* monoclinic (P21/c) Hf0.5Zr0.5O2 with uncompensated vacancies on 1.56% of the O sites, clamped to the polar phase's (111) plane at 0% biaxial strain, in its own lowest orientation, one quasi-random Hf16Zr16O63 cell: PBEsol (remark: not checked against measurements; the monoclinic phase is strongly distorted) energy relative to the polar Pca21 film 41.5 meV per formula unit
* tantalum trialuminide (space group I4/mmm, #139), D0₂₂ type, tensile loading along [001] superimposed on 2 GPa hydrostatic tension held fixed, remaining stresses relaxed, stress and strain referred to the hydrostatically stretched state: PBEsol (remark: past the first instability in r2SCAN) true tensile stress (at 30% tensile strain) 28.4 GPa
* a Ga vacancy near the interface of HfO2 on GaAs(110), 5.0 Å into the GaAs from interface 2, the lower (110) face of GaAs against HfO2, at a site bonded to 4 As: HSE06 (remark: one site in one model) net spin moment (charge state -3) 0.00 μB, shortest distance across the vacancy, As-As (charge state -3) 3.42 Å
* HF-induced splitting of GaF2(H2O)-OGa(OH)2(H2O) (Ga2O3 model cluster) at its Ga–O bond under aqueous conditions, 3 extra explicit H2O, [etchant] = 1 M, incoming ligand coordinates to the metal first: LC-ωPBE-D3(BJ)/SMD//B3LYP-D4 (remark: this method missed its lab check; includes the metal's uptake of water; the metal may hold too few waters; forms with a further bridge, which can be much lower, were left out) Gibbs energy of the reactant complex relative to the separated reactants (25 °C) -17.8 kJ/mol, Gibbs energy of the first transition state relative to the separated reactants (Ga-F forms and H transfer, 25 °C) 3.5 kJ/mol, Gibbs energy of the intermediate relative to the separated reactants (with the bond whole and a new group other than water on the metal, 25 °C) -33.7 kJ/mol
* Ir(hfac)(CO)2* → Ir(hfac)(CO)* + CO* on Ir(111) + 7.4 Si/nm², 1.61 nm² cell, hfac: hexafluoroacetylacetonate: harmonic transition-state theory on rev-vdW-DF2 (remark: this method missed its lab check on clean surfaces' barriers; the barrier may be too high, as the path starts above the reactants' lowest state; may be too fast, as any rise to the separated fragments isn't counted) log10 of the reaction probability per collision from the gas (300 °C) 0.0
* cubic BAs (space group F-43m), interstitial K, in the lowest form on its migration path: HSE06 (remark: not checked against measurements) relaxation volume (charge +1, Fermi level at the valence band top) 30.5 Å³, relaxation volume (charge +1, Fermi level at the conduction band bottom) 29.4 Å³
* beta-gallium oxide (space group C2/m, #12), Pd-for-Ga substitution, 6-fold O-coordinated Ga site, mean distance 2.00 Å, total magnetic moment 1 μB for q = 0 and 2 μB for q = -1: HISS (remark: such values missed their lab check) relaxation energy (charge 0, from the geometry of charge -1) 1.37 eV, Huang Rhys factor (charge 0, from the geometry of charge -1) 25, effective phonon energy (charge 0, along the 0/-1 configuration coordinate) 50 meV, relaxation energy (charge -1, from the geometry of charge 0) 1.47 eV, Huang Rhys factor (charge -1, from the geometry of charge 0) 30, effective phonon energy (charge -1, along the 0/-1 configuration coordinate) 45 meV
* niobium nitride (space group P-6m2, #187), Pd diffusing interstitially: r²SCAN Bader charge of Pd (at the transition state) -0.25 e, magnetic moment of Pd (at the transition state) 0 μB, relaxation volume (at the transition state) 27.9 Å³, shortest Pd-N distance (at the transition state) 1.93 Å, shortest Pd-Nb distance (at the transition state) 2.30 Å
* Si(100)-(2×1), with one H on each dimer atom, etch step H2O2(g) → H2O (near the surface, with no covalent bond to it) + O (on the site's neighbour Si and a further Si), with the surface's Si-Si parted (the first reaction of H2O2 near the Si-Si back bond of (*Si)2(*SiH)SiH; biaxially strained by +2%), 1.23 nm² cell: transition-state theory on HSE06-D3(BJ)//r2SCAN+rVV10 with a ωB97M-V cluster correction (remark: r2SCAN+rVV10 missed its lab check on barriers; another bond may react more easily) log10 of the rate of crossing the barrier in s⁻¹ (from the gas at 1 Torr, per free site, 25 °C) -15.8, log10 of the rate of crossing the barrier in s⁻¹ (from the gas at 1 Torr, per free site, 250 °C) -8.0, log10 of the rate of crossing the barrier in s⁻¹ (from the gas at 1 Torr, per free site, 600 °C) -3.7, log10 of the rate constant of crossing the barrier in s⁻¹ (from the adsorbed state, 25 °C) -10.1, log10 of the rate constant of crossing the barrier in s⁻¹ (from the adsorbed state, 250 °C) -0.8, log10 of the rate constant of crossing the barrier in s⁻¹ (from the adsorbed state, 600 °C) 4.2
* isolated Ga adatom on Ru(0001): PBEsol (remark: the same calculation in r2SCAN+rVV10 missed its lab check on metal adatoms) adsorption energy from the free atom (negative if bound) -3.949 eV
* amorphous In-Ga-Zn oxide (In:Ga:Zn = 1:3:6), O atom (bonded to 1 Ga and 3 Zn; 2.42 Å from the defect) at interstitial H (charge +1; as a hydroxyl; nearest metals Zn at 2.3 Å, Zn at 2.4 Å, Ga at 2.5 Å, Zn at 2.6 Å and Ga at 2.7 Å): r²SCAN (remark: not checked against measurements; a learned potential made the glass; without the cell's charged background, about 0.2 eV higher per unit of positive charge; with the core hole its sign may differ) initial-state O 1s binding-energy shift (relative to its element's mean in the defect-free film) -0.26 eV, initial-state O 1s binding-energy shift (relative to the same atom without the defect) 0.18 eV
* amorphous In-Ga-O with In:Ga = 1:2, O atom (bonded to 1 In and 2 Ga; 2.87 Å from the defect) at interstitial H (charge +1; as a hydroxyl; nearest metals Ga at 2.2 Å, Ga at 2.4 Å, Ga at 2.7 Å, Ga at 2.7 Å and Ga at 2.8 Å): r²SCAN (remark: such values missed their lab check; a learned potential made the glass; includes a lasting rearrangement of the glass) quadrupole coupling C_Q of ¹⁷O 5.20 MHz, field-gradient asymmetry η 0.66